Simulation summary

With GAM, we obtain for LiSnAs in R-3m (remark: doubtful: it relaxed to a cell whose proportions differ from the given one's by over 8%) a ΔEf of -0.15 eV/atom.
With LDA, we obtain for Li2TlAsSe4 in I-42m a ΔEf of -0.56 eV/atom.
With r2SCAN, we obtain for Sc2MoGa5 in I4mm a ΔEf of -0.44 eV/atom.
Calculations on Hf3Fe2Cu in P4/mmm with HSE06 (remark: doubtful: it includes the strain energy of another functional's geometry) yield a ΔEf of 0.07 eV/atom.
Calculations on U4PdPt3Au16 in P-43m with SevenNet-0 (machine-learned potential) yield a ΔEf of -0.12 eV/atom.
With r2SCAN, we obtain for InAl4AsSb3P in Cm a ΔEf of -0.36 eV/atom.
Calculations on Pd2Sn in P-62m with LDA (remark: doubtful: it includes the strain energy of another functional's geometry) yield a ΔEf of -0.54 eV/atom.
With PBEsol, we obtain for Ag3SiTe4 in Pmn21 a ΔEf of -0.02 eV/atom.
With MACE-MPA-0 (machine-learned potential), we obtain for InSc3O6 in Cm a ΔEf of -3.14 eV/atom.
Calculations on YSbO3 in R3m with WC (remark: doubtful: it includes the strain energy of another functional's geometry) yield a ΔEf of -2.46 eV/atom.
Calculations on Au4GeSb3 in Pm-3m with rMS-RPBEl (remark: doubtful: it includes the strain energy of another functional's geometry) yield a ΔEf of -0.06 eV/atom.
Calculations on Mn2AgAl3 in P4/mmm with MS-B86bl (remark: doubtful: it includes the strain energy of another functional's geometry) yield a ΔEf of -0.26 eV/atom.
Calculations on a sheet of MoReS4 in Pmmn (1 layer) with rev-vdW-DF2 yield a ΔEf of -0.66 eV/atom.
With r2SCAN+SOC, we obtain for Sr2Ga3 in Cmcm a ΔEf of -0.56 eV/atom.
Calculations on WMn2Ga in P4/mmm with PBEsol yield a ΔEf of -0.10 eV/atom.
Calculations on Ta3Zn2N in P4132 with GAM (remark: doubtful: it includes the strain energy of another functional's geometry) yield a ΔEf of -0.27 eV/atom.
With PET-OMAD-S (machine-learned potential), we obtain for RhAg8 in I4/mmm a ΔEf of 0.09 eV/atom.
Calculations on Ga12Sn3Sb6Te2S in Fmm2 with HSE06 yield a ΔEf of -0.20 eV/atom.
Calculations on Y4N2STe2 in C2/m with MS1 (remark: doubtful: it includes the strain energy of another functional's geometry) yield a ΔEf of -1.82 eV/atom.
With PET-OMat-S (machine-learned potential), we obtain for CuHg2AlTe3Se in Pc a ΔEf of -0.28 eV/atom.
Calculations on Bi2In2Sb2Se9 in C2/m with rev-vdW-DF2 yield a ΔEf of -0.38 eV/atom.
With r2SCAN, we obtain for WSi in P4/nmm a ΔEf of -0.23 eV/atom.
With HSE06, we obtain for Zr5NbB5 in C2/m a ΔEf of -0.51 eV/atom.
Calculations on Ti2ZnSn in I4/mmm with PBEsol yield a ΔEf of -0.35 eV/atom.
With PET-MAD-S 1.6+D3(BJ) (machine-learned potential), we obtain for a 2D form of Hf3SnSe8 in P2/m (1 layer) a ΔEf of -1.16 eV/atom.
Calculations on TiTaPtAl3 in Amm2 with PET-OMAD-S (machine-learned potential) yield a ΔEf of -0.54 eV/atom.
Calculations on Fe15GaAl4 in P4/mmm with HSE06 (remark: doubtful: it relaxed to a cell whose proportions differ from the given one's by over 8%) yield a ΔEf of -0.16 eV/atom.
Calculations on NiHfAs2 in P4/nmm with r2SCAN yield a ΔEf of -0.69 eV/atom.
Calculations on Ba4Mg5Y in P4/mmm with optPBE-vdW (remark: doubtful: it includes the strain energy of another functional's geometry) yield a ΔEf of -0.07 eV/atom.
With r2SCAN+D3(BJ), we obtain for ZrTaSnSe6 in Cm a ΔEf of -0.95 eV/atom.
With r2SCAN+SOC, we obtain for Y2SbTe in P4/mmm (remark: doubtful: it includes the strain energy of another functional's geometry) a ΔEf of -1.52 eV/atom.
With BEEF-vdW, we obtain for ZrPtZn in P-62m a ΔEf of -0.77 eV/atom.